First-principles data

With DFT (PBEsol), we obtain for RuCoAl2 in Fm-3m a near-Fermi-level density of states (DOS, window half-width ≈ 0.4 eV) of 0.655 states/eV per atom.
Calculations on Li2CdPb in Fm-3m with DFT (PBE) (remark: doubtful) yield a near-Fermi-level density of states (DOS, window half-width ≈ 0.4 eV) of 0.277 states/eV per atom.
With DFT (PBEsol), we obtain for L21 MnRh2Ti a near-Fermi-level density of states (DOS, window half-width ≈ 0.4 eV) of 0.487 states/eV per atom, a degree of spin polarisation around EF of 2.61 % and a maximum site-projected spin moment of 3.658 μB.
Calculations on the neutral point defect V_Zr (next to 6 C) in Zr2CN in P-3m1 (supercell size: 36 atoms) with DFT (PBEsol) yield a near-Fermi-level density of states (DOS, window half-width ≈ 0.4 eV) of 0.304 states/eV per atom.
With r²SCAN+rVV10, we obtain for WCr2P3 in P-6m2 a near-Fermi-level density of states (DOS, window half-width ≈ 0.4 eV) of 0.500 states/eV per atom.
With vdW-DF, we obtain for AuAg9In2 in P4/mmm a near-Fermi-level density of states (DOS, window half-width ≈ 0.4 eV) of 0.314 states/eV per atom.
With optB88-vdW, we obtain for TaWS4 in P-6m2 a near-Fermi-level density of states (DOS, window half-width ≈ 0.4 eV) of 0.353 states/eV per atom.
With DFT (r2SCAN), we obtain for the point defect Zn_Mg in Au2Mg in I4/mmm (11.1% Zn-doped) a near-Fermi-level density of states (DOS, window half-width ≈ 0.4 eV) of 0.285 states/eV per atom.
Calculations on CsCl-type LiAg in Pm-3m with WC yield a near-Fermi-level density of states (DOS, window half-width ≈ 0.4 eV) of 0.286 states/eV per atom.
Calculations on the neutral point defect V_Si (site 3 of 3) in NbSi3C4 in P3m1 (supercell size: 32 atoms) with optB88-vdW yield a near-Fermi-level density of states (DOS, window half-width ≈ 0.4 eV) of 0.282 states/eV per atom.
With DFT (PBEsol), we obtain for Ge substituting for Al (site 1 of 2) in ScAl3 in P4/mmm (under -1.5% of biaxial strain in the (001) plane, 4.17% Ge) a near-Fermi-level density of states (DOS, window half-width ≈ 0.4 eV) of 0.337 states/eV per atom.
With vdW-DF-cx, we obtain for the neutral point defect Ti_i in 1T-TiS2 (+1.5% biaxial strain in the (0001) plane, 27-atom supercell) (remark: doubtful) a near-Fermi-level density of states (DOS, window half-width ≈ 0.4 eV) of 0.452 states/eV per atom.